{"formula": "amorphous InGaZnO4 (cooled at 270 K/ps)", "case": "O atom (bonded to 2 Ga and 1 Zn; 3.74 Å from the defect) at interstitial H (charge +1; as a hydroxyl; nearest metals Ga at 2.3 Å, Ga at 2.7 Å, Zn at 2.7 Å, In at 2.8 Å and Zn at 3.0 Å)", "xc": "LAK on r2SCAN geometries", "remark": "such values missed their lab check; a learned potential made the glass", "nuclear quadrupole coupling constant C_Q of ¹⁷O [MHz]": 4.00}